Computed values

compound  system  theory  remark  result
TaCl₅ on rutile TiO₂(110) with a fluorinated surface of 5.2 terminal and 5.2 bridging F per nm²  0.87 intact molecules per nm²  HSE06-D3//r2SCAN+rVV10  not checked against measurements; depends on the slab's thickness; the surface is metastable, as it has a lower form  E_slab+ads − E_slab − E_ads,free -0.92 eV
Si₂H₆ adsorbed on Ru(0001) precovered with 3.1 Me-amd per nm²  1.59 nm² cell, Me-amd: N,N'-dimethylacetamidinate  rev-vdW-DF2  this method missed its lab check on clean surfaces; an adsorbed state may be short-lived; only a state on top of the layer, and a chemisorbed one may have been missed; it may split as it lands  chemisorption or physisorption energy (negative if bound) -0.34 eV
cyclo[CH2CH2CHCHCHCHCHCH] adsorbed on Al/Cu-terminated η2-CuAl(001) (axes b < c < a)  -  rev-vdW-DF2  this method missed its lab check  chemisorption or physisorption energy (negative if bound) -2.67 eV; E_f (vs. CH₄(g), H₂(g)) 7.38 eV
BCl₃/Si(111):F, with each top-layer Si bonded to a single F  0.87 intact molecules per nm²  r2SCAN+rVV10  not checked against measurements; an idealized termination; at best metastable, as a reacted form is lower in r2SCAN+rVV10  E_slab+ads − E_slab − E_ads,free -0.24 eV
C2H6 adsorbed on bare In0.5Ga0.5As(110)  coverage 0.69 per nm², intact  HSE06-D3//r2SCAN+rVV10  the same calculation in r2SCAN+rVV10 missed its lab check; the alloy is an ordered stand-in  E_slab+ads − E_slab − E_ads,free -0.36 eV
Si3H8 adsorbed on Si-terminated tetragonal MoSi2(112) precovered with 3.6 (Cp) per nm²  1.65 nm² cell  optB88-vdW//rev-vdW-DF2  the same calculation in rev-vdW-DF2 missed its lab check on clean surfaces; the search may have missed a lower arrangement of the layer  chemisorption or physisorption energy (negative if bound) -0.57 eV
Al(C₂H₅)₂Cl on Al-terminated NiAl(100)  -  r2SCAN+rVV10//rev-vdW-DF2  the same calculation in rev-vdW-DF2 missed its lab check; some starts fell apart, so it may be short-lived  chemisorption or physisorption energy (negative if bound) -2.27 eV; formation energy ΔEf with respect to solid aluminum and gaseous CH₄, HCl and H₂ -0.26 eV
Hf(CH3O)(MeCp)2(CH3) adsorbed on Hf/N-terminated HfN(100)  -  RPBE//rev-vdW-DF2  the same calculation in rev-vdW-DF2 missed its lab check  chemisorption or physisorption energy (negative if bound) 0.30 eV; formation energy ΔEf with respect to solid hafnium and gaseous CH₄, H₂O and H₂ 13.98 eV
SiH₂I₂ coadsorbed with a pre-existing acetylacetonate adlayer (1.9 acac per nm²) on a Ni/Si-terminated NiSi(111) slab  1.54 nm² cell, acac: acetylacetonate  RPBE//rev-vdW-DF2  the same calculation in rev-vdW-DF2 missed its lab check on clean surfaces  chemisorption or physisorption energy (negative if bound) 0.42 eV
MoF₆ adsorbed on O-precovered Mo(110) with 10.7 O atoms per nm²  simulation cell of 1.12 nm² in the surface plane  RPBE//rev-vdW-DF2  the same calculation in rev-vdW-DF2 missed its lab check on clean surfaces; the layer rearranges into a higher form than its reference, and a lower one may exist; an adsorbed state may be short-lived; the layer has a lower arrangement that the search missed  chemisorption or physisorption energy (negative if bound) -0.18 eV; adsorption energy relative to that on the clean surface (positive = destabilized) 1.28 eV
H2O adsorbed on Rh(111) precovered with 1.3 hfac per nm²  1.57 nm² cell, hfac: hexafluoroacetylacetonate  optB88-vdW//rev-vdW-DF2  the same calculation in rev-vdW-DF2 missed its lab check on clean surfaces  chemisorption or physisorption energy (negative if bound) -1.09 eV
chd adsorbed on Ir(111) precovered with 1.9 hfac per nm²  1.61 nm² cell, chd: 1,3-cyclohexadiene, hfac: hexafluoroacetylacetonate  RPBE//rev-vdW-DF2  the same calculation in rev-vdW-DF2 missed its lab check on clean surfaces  chemisorption or physisorption energy (negative if bound) -0.09 eV
Al(acac)(CH3)2 adsorbed on Cu(111)  acac: acetylacetonate  r2SCAN+rVV10//rev-vdW-DF2  the same calculation in rev-vdW-DF2 missed its lab check  chemisorption or physisorption energy (negative if bound) -0.95 eV; formation energy ΔEf with respect to solid aluminum and gaseous CH₄, H₂O and H₂ 4.42 eV
CO adsorbed on Si-terminated PtSi(011) (axes b < a < c) with 5.1 Cl per nm² adsorbed beforehand  simulation cell of 1.58 nm² in the surface plane  optB88-vdW//rev-vdW-DF2  the same calculation in rev-vdW-DF2 missed its lab check on clean surfaces  chemisorption or physisorption energy (negative if bound) -0.46 eV; adsorption energy relative to that on the clean surface (positive = destabilized) 0.15 eV
adsorbed AlH₂(N(CH₃)₂) on RuAl(110) with Al/Ru termination  -  r2SCAN+rVV10//rev-vdW-DF2  the same calculation in rev-vdW-DF2 missed its lab check; the slab's lower magnetic state isn't used  chemisorption or physisorption energy (negative if bound) -4.32 eV; formation energy ΔEf with respect to solid aluminum and gaseous CH₄, NH₃ and H₂ -1.57 eV
MgCp2 adsorbed on bare TiN(111), ending in Ti  1.08 intact molecules per nm²  r2SCAN+rVV10  this method missed its lab check; partly dissociated, with a bond stretched by over 18%; may include a change of the slab's magnetic state; the slab's magnetism is unchecked; the slab's magnetism is probably much exaggerated; at best metastable, as a reacted form is lower in r2SCAN+rVV10  E_slab+ads − E_slab − E_ads,free -3.82 eV
HBr adsorbed on the ZrAl₃(110) surface, D0₂₃ structure, Al-terminated  -  rev-vdW-DF2  this method missed its lab check  chemisorption or physisorption energy (negative if bound) -0.31 eV
AlH3(N(CH3)3) adsorbed on Al-terminated Al3Ta(110) precovered with 17.9 Ta per nm²  simulation cell of 1.4 nm² in the surface plane  optB88-vdW//rev-vdW-DF2  the same calculation in rev-vdW-DF2 missed its lab check on clean surfaces; a bond is so stretched that an adsorbate may be little more than its pieces; an adsorbed state may be short-lived; it may split as it lands  chemisorption or physisorption energy (negative if bound) -4.03 eV; adsorption energy relative to that on the clean surface (positive = destabilized) -2.50 eV
iPrOH adsorbed on bare hexagonal La2O3(0001)  0.83 intact molecules per nm²  r2SCAN+rVV10  -  E_slab+ads − E_slab − E_ads,free -0.89 eV
Hacac adsorbed on Al/Cu-terminated θ-CuAl2(101)  Hacac: acetylacetone (enol)  r2SCAN+rVV10//rev-vdW-DF2  the same calculation in rev-vdW-DF2 missed its lab check  chemisorption or physisorption energy (negative if bound) -1.42 eV; energy of formation from CH₄(g), H₂O(g) and H₂(g) 4.60 eV
MeOH adsorbed on α-quartz SiO2(0001) with 9.7 F per nm²  0.70 intact molecules per nm²  RPBE-D3//r2SCAN+rVV10  not checked against measurements  E_slab+ads − E_slab − E_ads,free -0.22 eV
MgCp2 adsorbed on fluorinated bixbyite Y2O3(111), with 3.1 bridging F per nm²  0.52 intact molecules per nm²  rev-vdW-DF2//r2SCAN+rVV10  not checked against measurements; partly dissociated, with a bond stretched by over 18%  E_slab+ads − E_slab − E_ads,free -1.70 eV
CO₂/Pd(111), clean surface  0.95 intact molecules per nm²  r2SCAN+rVV10  this method missed its lab check  E_slab+ads − E_slab − E_ads,free -0.29 eV
adsorbed HCl on Si-terminated NbSi₂(101̄2) carrying 13.7 pre-adsorbed F per nm²  simulation cell of 1.53 nm² in the surface plane  rev-vdW-DF2  this method missed its lab check on clean surfaces; the surface itself rearranges; may include a further rebuilding of the surface  chemisorption or physisorption energy (negative if bound) -0.27 eV; adsorption energy relative to that on the clean surface (positive = destabilized) -0.04 eV